First-principles data

r2SCAN+rVV10 gives a surface O atom (bonded to Zn, and to Zr of the adsorbate; accepting an H bond from O; 0.5 Å above the adsorbate-free surface's top heavy atom) beside the adsorbed product of the step O-H* + Zr(NMe2)4 → O-Zr(NMe2)3* + HNMe2 on ZnO(0001) (wurtzite, hydroxylated, 5.6 bridging OH/nm²) (adsorbed at a surface density of 0.92 × 10¹⁴ per cm²) (remark: the slab has an unscreened polarization field; the product may have lower forms) a d(O–Zn) of 1.94 angstrom, a r(O_surf–Zr_ads) of 1.88 angstrom and a H···A distance as acceptor A in O–H···A of 2.01 angstrom. r2SCAN+rVV10 predicts that a surface O atom (bonded to Zn and Ga, and to Si of the adsorbate; 0.5 Å below the adsorbate-free surface's top heavy atom) beside reacted SiH2Cl2 (split into ClH2Si (on O) and Cl (on Ga)) on am-InGaZnO₄ with a surface OH concentration of 6.9 per nm² (adsorbed at a surface density of 0.86 × 10¹⁴ per cm²) (remark: one small patch, and a learned potential made the glass; the surface is metastable, as it has a lower form; other products may be lower) has a d(O–Zn) of 1.94 angstrom, a d(O–Ga) of 2.01 angstrom and a r(O_surf–Si_ads) of 1.63 angstrom.